Computed values

amorphous SiBCN with 8 at.% H (Si₂₈B₂₄N₅₄C₈H₁₀ model), reaction B-N + H2O → B-OH + H-N of one molecule with one B-N bond, for one 1.51 Å bond taken as typical, between an attacked B with 2 N and 1 C nearest neighbours and a leaving N with 1 B and 2 Si at 124° and 140° to the bond
functional: PBE0-D3(BJ) on r2SCAN+rVV10 geometries
remark: the same calculation in r2SCAN+rVV10 missed its lab check on reaction energies; the glass is a bond-switching model; this glass's gap and easiest reactions may be those of defects
ΔE_rxn (vs. free molecule + empty glass, negative = favourable): -0.62 eV

clean TiN(100), reaction RuO4 → RuO4* (between the inhibitors) at a full inhibitor layer of acetylacetone (enol) (bound by Hacac → C5H7O2* + ½ H2; 3.4 per nm²), 1.78 nm² of surface per supercell
functional: rev-vdW-DF2//r2SCAN+rVV10
remark: not checked against measurements; other bonds change too
reaction energy from the separated reactants to the adsorbed products: -2.45 eV